compound	symmetry	theory	ΔH_mix relative to Fr2NiH4 (I4/mmm) and Fr2NiF4 (I4/mmm) [meV per atom]
Fr2NiH2F2	Fmmm, no. 69	DFT-PBEsol	26.79